First-principles data

r2SCAN+SOC gives Hf4Ta4Te3Se in I4mm (remark: doubtful: it includes the strain energy of another functional's geometry) an enthalpy of mixing ΔH_mix from the P4/nmm end members HfTaSe and HfTaTe of 1.396 meV/atom.